First-principles data

Ba2 O7 Ta2 (space group Cmcm), (010) surface, terminated by 2 O over Ba, from the bulk band edges by DFT (r2SCAN) → CBM depth below vacuum 3.81 eV
3R-MoSeS (space group R3m), F on Se's site by r2SCAN+rVV10 with HSE06 band edges → (1+/0) thermodynamic transition level above the valence band edge 0.66 eV, (1+/0) thermodynamic transition level below the conduction band edge 0.72 eV, (0/1-) thermodynamic transition level above the valence band edge 1.17 eV, (0/1-) thermodynamic transition level below the conduction band edge 0.21 eV